{"compound": "monoclinic HfO2", "space_group": "P21/c", "system": "Os on Hf's site, charge -3, spin 1/2, about C1 symmetry, nucleus: Hf with 7 O at 2.05 to 2.21 Å, 3.52 Å from the atom with the most spin, mean of 2 alike", "method": "HSE06", "remark": "this charge is never the stable one", "net spin on the atom (in its Voronoi cell) [electrons]": 0.003, "net d spin on the atom (in its PAW sphere) [electrons]": 0.003}
{"compound": "4H-SiC", "space_group": "P63mc", "system": "interstitial Ru, 4H polytype, charge -1, spin 1/2, about C1 symmetry, nucleus: Si with 4 C at 1.86 to 2.00 Å and 1 Ru at 2.29 Å, 2.29 Å from the atom with the most spin", "method": "r2SCAN on HSE06 geometries", "net spin on the atom (in its Voronoi cell) [electrons]": 0.003}